Calculated properties

transition-state theory on r2SCAN+rVV10 predicts that the etch step (*O)3Si(CH3) + HCl(g) → (*O)2SiCl(CH3) + *OH (HCl breaking the Si-O back bond) on SiO2(101) surface in the α-cristobalite phase with a silanol number of 4.9 OH/nm² (single silanols) (computational cell spanning 1.63 nm² in the surface plane) (remark: this method missed its lab check on barriers) has a base-10 logarithm of the reaction rate in s⁻¹ per unoccupied site, starting from the gaseous reactant at 1 Torr and 25 °C of -21.6, a base-10 logarithm of the reaction rate in s⁻¹ per unoccupied site, starting from the gaseous reactant at 1 Torr and 250 °C of -11.4, a base-10 logarithm of the reaction rate in s⁻¹ per unoccupied site, starting from the gaseous reactant at 1 Torr and 600 °C of -5.9, a log₁₀ of the surface reaction rate constant k (s⁻¹) from the adsorbed state at 25 °C of -19.3, a log₁₀ of the surface reaction rate constant k (s⁻¹) from the adsorbed state at 250 °C of -6.0 and a log₁₀ of the surface reaction rate constant k (s⁻¹) from the adsorbed state at 600 °C of 1.1.
r2SCAN+rVV10 gives a free-standing (010) film of 6 cation layers cut from monoclinic (P21/c) HfO2 (with 2 × (O added as a peroxide) on each face per 26 Å² cell) (remark: not checked against measurements) a bond length averaged over cation layer 1 as counted from each of the two surfaces of 2.166 Å, a bond length averaged over cation layer 2 as counted from each of the two surfaces of 2.134 Å and a bond length averaged over cation layer 3 as counted from each of the two surfaces of 2.119 Å.